Calculated properties

gaseous AlMe2(hmds) (name: (bis(trimethylsilyl)amido)dimethylaluminium) was studied in binary-encounter-Bethe (BEB) theory on Hartree-Fock orbitals with an ωB97M-V threshold (remark: this method missed its lab check), where its peak total electron-impact ionization cross section equals 33.8 Å².

Within ωB97M-V//ωB97X-D3(BJ), the gas-phase dissociation AlCl2(hmds)⁻ → AlCl2 + hmds⁻ (hmds: bis(trimethylsilyl)amido) (remark: not checked against measurements) is found to have a dissociation energy at 0 K of 3.05 eV.

gaseous Mg(NH2)(NEt2) (name: amido(diethylamido)magnesium) was studied in G0W0@ωB97X-D3(BJ)//ωB97X-D3(BJ), where its binding energy of occupied level 1 (counted from the highest, with levels of like energy grouped) equals 7.6 eV.

Within HSE06, O vacancy with added N near the amorphous ZrO2/amorphous SiO2 interface (in the amorphous ZrO2, 1.2 Å away from interface 1) (remark: one site in one model; shallow levels aren't counted; the defect moves or rebonds away from this site; includes a wider rearrangement of the stack; a more oxidized form may be more stable) is found to have a stable charge with the Fermi level at the VBM of amorphous ZrO2 of 5 e and a stable charge with the Fermi level at the CBM of amorphous ZrO2 of -1 e.

A Fe substitutional on Ga paired with interstitial H (Fe_{Ga}–H_{i}) in beta-gallium(III) oxide in C2/m, No. 12 (charge 0, spin 2, on the Ga site with 6 O at a mean 2.00 Å, about C1 symmetry, nucleus: O with 3 Ga at 1.84 to 2.03 Å and 1 Fe at 2.17 Å, 2.17 Å from the atom with the most spin) was studied in DD-PBE0 on HSE06 geometries (remark: the sign means little, as η is near 1), where its quadrupole coupling eQVzz/h of ¹⁷O equals 3.25 MHz.

Within r²SCAN, a La substitutional on Hf paired with interstitial Li (La_{Hf}–Li_{i}) in baddeleyite-type hafnia (minimum-energy configuration at every charge state) (remark: not checked against measurements) is found to have a relaxation volume (charge +2, Fermi level at the valence band top) of 14.1 Å³ and a relaxation volume (charge +2, Fermi level at the conduction band bottom) of 15.9 Å³.

A Ga atom (bonded to 4 O; 3.58 Å from the defect) at an O vacancy holding one H (charge -1; as H on metal; the missing O was bonded to 1 In, 1 Ga and 1 Zn; nearest metals Ga at 1.5 Å, In at 1.9 Å, Zn at 2.4 Å, Ga at 3.4 Å and Ga at 3.6 Å) in amorphous In-Ga-Zn oxide (In:Ga:Zn = 2:1:1) was studied in LAK on r²SCAN geometries (remark: such values missed their lab check; a learned potential made the glass; it may ionize in a larger cell; metals trap two of the electrons, and in HSE06 such forms are almost never as stable as charge +1; the sign means little, as η is near 1), where its quadrupole coupling C_Q of ⁷¹Ga equals -8.9 MHz.

Within r²SCAN+rVV10, one O2 molecule on free-standing pristine monolayer InSe (at the transition state for passing through) (remark: the gas bonds to the opening on its way, and may stay there; the molecule can also react with the sheet) is found to have a harmonic wavenumber of the guest with the sheet held still (highest mode) of 946 cm-1, a harmonic wavenumber of the guest with the sheet held still (2nd highest mode) of 384 cm-1, a harmonic wavenumber of the guest with the sheet held still (3rd highest mode) of 267 cm-1, a harmonic wavenumber of the guest with the sheet held still (4th highest mode) of 146 cm-1, a harmonic wavenumber of the guest with the sheet held still (5th highest mode) of 140 cm-1 and an imaginary wavenumber along the path with the sheet held still of 121 cm-1.

Within binary-encounter-Bethe (BEB) theory on G0W0 levels//ωB97X-D3(BJ), gaseous Sn(OMe)3 (name: trimethoxotin) (remark: this method missed its lab check) is found to have a peak total electron-impact ionization cross section of 18.7 Å².

CH3CH2OH* → CH3CH2O* + H* on Mo(110) precovered with 10.7 O/nm² (supercell area of 1.12 nm²) was studied in optB88-vdW//rev-vdW-DF2 (remark: the same calculation in rev-vdW-DF2 missed its lab check on clean surfaces' barriers; the layer has a lower arrangement that the search missed), where its activation barrier from the adsorbed reactant equals 0.74 eV and its energy of the transition state less that on the clean surface, both relative to the gas equals 0.19 eV.

near-interface Ge dangling bond (Ge_3 back-bonds) with added OH, GeO2 on Ge(001) (in the germanium, 0.8 Å away from interface 1) was studied in r²SCAN (remark: one site in one model; this method missed its lab check), where its O-H bond length (charge state 0) equals 0.981 Å, its harmonic O-H stretch wavenumber (charge state 0) equals 3341 cm-1, its anharmonic O-H stretch wavenumber (charge state 0) equals 3013 cm-1, its harmonic O-D stretch wavenumber (charge state 0) equals 2432 cm-1 and its anharmonic O-D stretch wavenumber (charge state 0) equals 2261 cm-1.

Within RPBE//rev-vdW-DF2, CH3CH2I dissociation to C2H5 + I on Ru(0001) with 4.9 preadsorbed C2H5 per nm² (supercell area of 1.02 nm²) (remark: the layer has a lower arrangement that the search missed; the program warned about an electronic state; the search may have missed a lower arrangement of the layer; the reactant is unbound in this method, so this means little) is found to have an activation barrier from the adsorbed reactant of 0.69 eV.